Computed values

compound & space group & theory & energy of mixing from In3AlO6 and Ga3AlO6 in the R3 structure [meV/atom] \\
\hline
ordered In$_{0.5}$GaAl$_{0.5}$O$_{3}$ & R3 & DFT-PBEsol & 16.44 \\